{"formula": "YHfIr2", "sg": "P4/mmm", "xc": "WC", "remark": "doubtful: it includes the strain energy of another functional's geometry", "E_form [eV atom⁻¹]": -0.86}
{"formula": "orthorhombic RuNb3", "sg": "Cmcm", "xc": "PET-OMAD-S (machine-learned potential)", "E_form [eV atom⁻¹]": -0.18}
{"formula": "rhombohedral ScNa2O6I", "sg": "R-3", "xc": "r²SCAN", "E_form [eV atom⁻¹]": -1.84}
{"formula": "monoclinic Cd4SeS2Te", "sg": "Cm", "xc": "LAK", "remark": "doubtful: it includes the strain energy of another functional's geometry", "E_form [eV atom⁻¹]": -0.79}
{"formula": "trigonal Ga2Mo3VC2", "sg": "P3m1", "xc": "SG4", "remark": "doubtful: it includes the strain energy of another functional's geometry", "E_form [eV atom⁻¹]": -0.31}
{"formula": "monoclinic HfS3", "sg": "P21/m", "xc": "r²SCAN", "remark": "doubtful: it includes the strain energy of another functional's geometry", "E_form [eV atom⁻¹]": -1.41}
{"formula": "orthorhombic HfNb3O8", "sg": "Pmmm", "xc": "SevenNet-0 (machine-learned potential)", "E_form [eV atom⁻¹]": -2.70}
{"formula": "Ca2CdSbBr3", "sg": "P4/mmm", "xc": "SevenNet-0 (machine-learned potential)", "E_form [eV atom⁻¹]": -1.41}